Calculated properties

We ran harmonic transition-state theory on r2SCAN+rVV10//rev-vdW-DF2 on the reaction AlCl3* → AlCl2* + Cl* on Ir(111) precovered with 4.8 AlCl per nm² (1.03 nm² cell) (remark: the same calculation in rev-vdW-DF2 missed its lab check on clean surfaces' barriers; an adsorbed state may be short-lived) and found that its log10 of the rate constant of the forward reaction in s⁻¹ at 200 °C is 9.0, its log10 of the rate constant of the forward reaction in s⁻¹ at 300 °C is 9.7 and its log10 of the rate constant of the forward reaction in s⁻¹ at 400 °C is 10.1.